Simulation summary

Compound	Symmetry	Case	Functional	Result
Zr5Ge3	Fmmm, #69	point defect Ga(Ge) (9-fold site), sublattice concentration 1/12	DFT (PBEsol)	density of states within about 0.4 eV of the Fermi energy 0.916 states/eV per atom
L12 TaRh3	Pm-3m, #221	-	BLYP	density of states within about 0.4 eV of the Fermi energy 0.646 states/eV per atom
Ta2W4CN5	P3m1, #156	point defect Ti(W) (site 1 of 4), doped with 25% titanium	DFT (PBEsol)	density of states within about 0.4 eV of the Fermi energy 0.332 states/eV per atom
IrPd3Al4	R3	Pt substituting for Ir, 1 in 4	r2SCAN+SOC	density of states within about 0.4 eV of the Fermi energy 0.343 states/eV per atom
Hf2Zn3Ga	Fmmm, #69	point defect Al(Zn) (site 2 of 2), sublattice concentration 1/18	r2SCAN+SOC	density of states within about 0.4 eV of the Fermi energy 0.376 states/eV per atom
Ca2Pd2Cu	Immm, #71	-	optB88-vdW	density of states within about 0.4 eV of the Fermi energy 0.369 states/eV per atom
WAl4	Cm, #8	point defect In(Al) (site 2 of 7), sublattice concentration 1/24	optB88-vdW	density of states within about 0.4 eV of the Fermi energy 0.329 states/eV per atom
Hf4Zr8Nb4CN15	Cm	-	r2SCAN meta-GGA	density of states within about 0.4 eV of the Fermi energy 0.354 states/eV per atom
Ti3Pd4	R-3, #148	point defect V(Pd)^× (14-fold site), 28 atoms per supercell	r2SCAN meta-GGA	density of states within about 0.4 eV of the Fermi energy 0.951 states/eV per atom
CaIr2RhAl4	R-3m	Ru substituting for Ir, 25% Ru	r2SCAN meta-GGA	density of states within about 0.4 eV of the Fermi energy 0.243 states/eV per atom
ZrAuCu4	F-43m, #216	point defect V(Cu)^×, 24 atoms per supercell	HSE06 hybrid DFT	density of states within about 0.4 eV of the Fermi energy 0.323 states/eV per atom
trigonal Ti2C	R-3m, #166	point defect N(C), sublattice concentration 1/12	DFT-LDA	density of states within about 0.4 eV of the Fermi energy 0.679 states/eV per atom
VMo3Ge5Si3	Pm	Sb substituting for Ge (site 1 of 5), 1 in 10	rev-vdW-DF2	density of states within about 0.4 eV of the Fermi energy 0.211 states/eV per atom
YZrZn	Cmcm, #63	-	r2SCAN+SOC	density of states within about 0.4 eV of the Fermi energy 0.775 states/eV per atom
TiAl3	C2/m, #12	-	r2SCAN+SOC	density of states within about 0.4 eV of the Fermi energy 0.499 states/eV per atom
Sc3Ga	Pm-3m, #221	-	HSE06 hybrid DFT	density of states within about 0.4 eV of the Fermi energy 1.167 states/eV per atom; Hill shear modulus 36.71 GPa; VRH-averaged elastic modulus E 93.08 GPa; elastic constant C11 101.7 GPa; elastic constant C12 49.36 GPa; elastic constant C44 46.04 GPa